DFT results

SbNiCl6 (R-3) (at 3 GPa) was studied in HSE06, where its calculated band gap equals 0.59 eV.
Within LDA, Cr₇Ge (Pm-3) is found to have a calculated band gap of 0.00 eV.